Computed values

Formula, Space group, System, Method, Remark, Result
CaIr3B, Pm-3m, -, GGA-PBEsol, -, density of electronic states g(E) within roughly 0.2 eV on either side of the Fermi level 0.384 states/eV per atom; G_VRH 124.3 GPa; E_VRH 313.1 GPa; Voigt-Reuss-Hill Poisson ratio ν_VRH 0.259; aggregate compressional wave velocity V_P 5.137 km/s; aggregate shear-wave velocity V_S 2.929 km/s
NiBi2, C2/m, +0.8% uniaxial strain along [001], GGA-PBEsol, -, "density of electronic states g(E) within roughly 0.2 eV on either side of the Fermi level 0.456 states/eV per atom; E_strain 0.328 meV per atom; σ (uniaxial, tension positive) 0.533 GPa"
Fe7CoN2, I4/mmm, -, r²SCAN, doubtful: two programs disagree under PBEsol, density of electronic states g(E) within roughly 0.2 eV on either side of the Fermi level 0.737 states/eV per atom
Hf2MoIn, P4/mmm, at 2 GPa, r²SCAN, -, density of electronic states g(E) within roughly 0.2 eV on either side of the Fermi level 0.502 states/eV per atom; ⟨v_F⟩ 4.493 10⁵ m/s
Y2TiNiCu2Al3, Amm2, -, HSE12s, -, density of electronic states g(E) within roughly 0.2 eV on either side of the Fermi level 0.677 states/eV per atom
TaWMo2P4, Fmm2, -, LDA, -, density of electronic states g(E) within roughly 0.2 eV on either side of the Fermi level 0.402 states/eV per atom
NiGe, P4/nmm, -3% biaxial strain in the (110) plane, HSE, -, density of electronic states g(E) within roughly 0.2 eV on either side of the Fermi level 0.229 states/eV per atom; ⟨v_F⟩ 7.793 10⁵ m/s; E_strain 30.42 meV per atom; average of the two in-plane principal stresses (tension taken as positive) -13.62 GPa
Ti2HfBi, P4/mmm, -, HSE12s, -, density of electronic states g(E) within roughly 0.2 eV on either side of the Fermi level 0.685 states/eV per atom; ⟨v_F⟩ 3.279 10⁵ m/s; G_VRH 63.81 GPa; E_VRH 162.8 GPa; elastic constant C11 169.3 GPa; elastic constant C12 121.4 GPa
AgYScAl, F-43m, on the lattice of MgYScAl, HSE, -, density of electronic states g(E) within roughly 0.2 eV on either side of the Fermi level 0.489 states/eV per atom; ⟨v_F⟩ 4.269 10⁵ m/s
ScGe, Cmcm, +1.5% shear strain between [001] and [100], r²SCAN+SOC, -, density of electronic states g(E) within roughly 0.2 eV on either side of the Fermi level 0.471 states/eV per atom; ⟨v_F⟩ 4.754 10⁵ m/s; E_strain 1.388 meV per atom; shearing stress (τ) 1.560 GPa
NiCuGa, Amm2, -, r²SCAN+rVV10, -, density of electronic states g(E) within roughly 0.2 eV on either side of the Fermi level 0.363 states/eV per atom
MnPt2Ga, P4/mmm, -, r²SCAN+rVV10, not the ground state, density of electronic states g(E) within roughly 0.2 eV on either side of the Fermi level 0.254 states/eV per atom; ⟨v_F⟩ 6.430 10⁵ m/s; spin polarization P close to the Fermi level -14.63 %; max. atomic spin moment m_s 4.111 μ_B
Hf2CuIr, Fm-3m, -, LDA, -, density of electronic states g(E) within roughly 0.2 eV on either side of the Fermi level 0.704 states/eV per atom
LaAg3Al2, Cmmm, -, HISS+SOC, -, density of electronic states g(E) within roughly 0.2 eV on either side of the Fermi level 0.370 states/eV per atom
Sr2Fe2OS2Cl2, I4/mmm, -, v2-sregTM, -, density of electronic states g(E) within roughly 0.2 eV on either side of the Fermi level 0.498 states/eV per atom; spin polarization P close to the Fermi level -36.76 %; max. atomic spin moment m_s 3.498 μ_B
WPdPt, Cmcm, +3.6% biaxial strain in the (100) plane, WC, -, density of electronic states g(E) within roughly 0.2 eV on either side of the Fermi level 0.652 states/eV per atom
YGaAl2, P4/mmm, -, r²SCAN, -, density of electronic states g(E) within roughly 0.2 eV on either side of the Fermi level 0.364 states/eV per atom; directionally averaged bare plasma frequency 6.306 eV; free-carrier plasma energy in the ab plane 6.252 eV; intraband plasma frequency ω_p (E ∥ c) 6.412 eV; orientationally averaged ρλ figure of merit 12.06 10⁻¹⁶ Ω m²; in-plane ρ_0 × λ (⊥ c) 12.40 10⁻¹⁶ Ω m²
V4NiPd, Cmmm, "+3% biaxial strain in the (001) plane, other dimensions held", r²SCAN, -, density of electronic states g(E) within roughly 0.2 eV on either side of the Fermi level 1.093 states/eV per atom; E_strain 29.83 meV per atom; average of the two in-plane principal stresses (tension taken as positive) 11.41 GPa
NbMo2Se2Te4, P3m1, at 3 GPa, r²SCAN+SOC, -, density of electronic states g(E) within roughly 0.2 eV on either side of the Fermi level 0.442 states/eV per atom
Zr2HfN, P63/mmc, on the lattice of Zr2TiN, HSEsol, -, density of electronic states g(E) within roughly 0.2 eV on either side of the Fermi level 0.577 states/eV per atom
TaNbMn, Imma, -, vdW-DF-cx, -, density of electronic states g(E) within roughly 0.2 eV on either side of the Fermi level 0.968 states/eV per atom; spin polarization P close to the Fermi level 12.68 %; max. atomic spin moment m_s 0.647 μ_B
VTa3CN3, P3m1, on the lattice of VW3CN3, r²SCAN, -, density of electronic states g(E) within roughly 0.2 eV on either side of the Fermi level 0.375 states/eV per atom
Rh2AgZn3, Cmmm, -, optB86b-vdW, -, density of electronic states g(E) within roughly 0.2 eV on either side of the Fermi level 0.169 states/eV per atom
HfTiZnIn, P4mm, +2.4% biaxial strain in the (001) plane, r²SCAN, -, density of electronic states g(E) within roughly 0.2 eV on either side of the Fermi level 0.892 states/eV per atom; ⟨v_F⟩ 2.608 10⁵ m/s; E_strain 5.883 meV per atom; average of the two in-plane principal stresses (tension taken as positive) 1.815 GPa
CuAl2, P2/m, -, GAM, -, density of electronic states g(E) within roughly 0.2 eV on either side of the Fermi level 0.280 states/eV per atom; directionally averaged bare plasma frequency 7.550 eV; orientationally averaged ρλ figure of merit 9.534 10⁻¹⁶ Ω m²
Ni5Al3, Cmmm, +1% biaxial strain in the (010) plane, GGA-PBEsol, -, density of electronic states g(E) within roughly 0.2 eV on either side of the Fermi level 0.483 states/eV per atom; E_strain 1.783 meV per atom; average of the two in-plane principal stresses (tension taken as positive) 2.487 GPa
Cu2CdSnSeTe3, Cm, -, r²SCAN+SOC, -, density of electronic states g(E) within roughly 0.2 eV on either side of the Fermi level 0.026 states/eV per atom
MgSrF2, R-3m, -, vdW-DF3-opt1, -, density of electronic states g(E) within roughly 0.2 eV on either side of the Fermi level 0.281 states/eV per atom; ⟨v_F⟩ 5.721 10⁵ m/s
Ag4SnSb, P4/mmm, +1.5% biaxial strain in the (110) plane, LDA, -, density of electronic states g(E) within roughly 0.2 eV on either side of the Fermi level 0.330 states/eV per atom; average of the two in-plane principal stresses (tension taken as positive) 2.221 GPa
IrPt4, I4/m, "+2% uniaxial strain along [110], other dimensions held", MS-PBEl, -, "density of electronic states g(E) within roughly 0.2 eV on either side of the Fermi level 1.492 states/eV per atom; E_strain 7.704 meV per atom; σ (uniaxial, tension positive) 7.940 GPa"
Ta2WNbC2, Pm, -, HSE, -, density of electronic states g(E) within roughly 0.2 eV on either side of the Fermi level 0.299 states/eV per atom
NbPd6Sn, P4/mmm, -, optB88-vdW, -, density of electronic states g(E) within roughly 0.2 eV on either side of the Fermi level 0.628 states/eV per atom